Calculated properties

Task: estimate the PET-OMat-S (machine-learned potential) result for Sc2AlGaN4 (R3m).
Answer: VRH shear modulus G 123.7 GPa, Young's modulus E in the Hill approximation 308.4 GPa, elastic stiffness constant C11 404.8 GPa, elastic stiffness constant C12 120.1 GPa, elastic stiffness constant C13 82.59 GPa and elastic stiffness constant C33 445.7 GPa

Q: What does rVV10 give for NiC2N2Se2 (C2/m)?
A: The VRH shear modulus G is 13.28 GPa, the Young's modulus E in the Hill approximation is 34.27 GPa, the maximum zone-centre vibrational frequency of the computational cell is 2099 cm-1, the maximum local spin moment is 1.276 μB and the Voigt-Reuss-Hill Poisson ratio ν_VRH is 0.291.

Task: estimate the PBEsol result for LiY2AuO2Te2 (P-4m2).
Answer: VRH shear modulus G 35.72 GPa, Young's modulus E in the Hill approximation 92.41 GPa, elastic stiffness constant C11 144.4 GPa, elastic stiffness constant C12 49.98 GPa and elastic stiffness constant C13 48.31 GPa

Q: What does MACE-MPA-0 (machine-learned potential) give for Pd3Sn4 (C2/m)?
A: The VRH shear modulus G is 27.61 GPa, the Young's modulus E in the Hill approximation is 74.71 GPa, the Voigt-Reuss-Hill Poisson ratio ν_VRH is 0.353, the aggregate compressional wave velocity V_P is 3.699 km/s, the polycrystalline shear wave velocity is 1.763 km/s and the Debye characteristic temperature from elastic data is 213.3 K.

Q: What does PBEsol give for MgLa4Cu (P4/mmm)?
A: The VRH shear modulus G is 15.52 GPa, the Young's modulus E in the Hill approximation is 39.74 GPa, the elastic stiffness constant C11 is 55.34 GPa, the elastic stiffness constant C12 is 22.87 GPa, the elastic stiffness constant C13 is 25.49 GPa and the elastic stiffness constant C33 is 29.04 GPa.

Task: estimate the SevenNet-l3i5 (machine-learned potential) result for AlGa2PAs2 (I-4m2).
Answer: VRH shear modulus G 33.67 GPa, Young's modulus E in the Hill approximation 86.48 GPa, elastic stiffness constant C11 118.5 GPa, elastic stiffness constant C12 30.92 GPa, elastic stiffness constant C13 51.66 GPa and elastic stiffness constant C33 95.46 GPa

Q: What does PBEsol give for LiCu2VSe4 (P-42m)?
A: The VRH shear modulus G is 10.43 GPa, the Young's modulus E in the Hill approximation is 27.34 GPa, the elastic stiffness constant C11 is 71.09 GPa, the elastic stiffness constant C12 is 15.49 GPa and the elastic stiffness constant C13 is 6.75 GPa.

Q: What does MACE-MPA-0 (machine-learned potential) give for Ti3MoAl4 (C2) (remark: doubtful: the cell is unstable against strain in DFT)?
A: The VRH shear modulus G is 59.25 GPa, the Young's modulus E in the Hill approximation is 154.7 GPa, the Voigt-Reuss-Hill Poisson ratio ν_VRH is 0.306, the aggregate compressional wave velocity V_P is 6.815 km/s, the polycrystalline shear wave velocity is 3.605 km/s and the Debye characteristic temperature from elastic data is 477.9 K.

Task: estimate the MACE-MPA-0 (machine-learned potential) result for LaIr2Zn2B (P4/mmm).
Answer: VRH shear modulus G 75.48 GPa, Young's modulus E in the Hill approximation 192.5 GPa, elastic stiffness constant C11 315.5 GPa, elastic stiffness constant C12 92.33 GPa, elastic stiffness constant C13 72.04 GPa and elastic stiffness constant C33 210.2 GPa

Q: What does Stillinger-Weber (force field) give for Cd4SSe2Te (Cm)?
A: The VRH shear modulus G is 29.21 GPa, the Young's modulus E in the Hill approximation is 73.75 GPa, the maximum zone-centre vibrational frequency of the computational cell is 356.1 cm-1, the Voigt-Reuss-Hill Poisson ratio ν_VRH is 0.263, the aggregate compressional wave velocity V_P is 4.021 km/s and the polycrystalline shear wave velocity is 2.282 km/s.

Task: estimate the PET-OMat-S (machine-learned potential) result for VMoSi3Ge (Cm).
Answer: VRH shear modulus G 137.2 GPa, Young's modulus E in the Hill approximation 325.3 GPa, maximum zone-centre vibrational frequency of the computational cell 383.4 cm-1, mixing energy relative to VMoSi4 and VMoGe4 in the C2/m structure 21.53 meV atom⁻¹, Voigt-Reuss-Hill Poisson ratio ν_VRH 0.185 and aggregate compressional wave velocity V_P 7.606 km/s

Task: estimate the SevenNet-0 (machine-learned potential) result for Sc2TaNbO8 (C2).
Answer: VRH shear modulus G 52.15 GPa, Young's modulus E in the Hill approximation 138.3 GPa, maximum zone-centre vibrational frequency of the computational cell 775.0 cm-1, mixing energy relative to ScTaO4 and ScNbO4 in the C2/c structure 0.708 meV atom⁻¹, Voigt-Reuss-Hill Poisson ratio ν_VRH 0.326 and aggregate compressional wave velocity V_P 5.832 km/s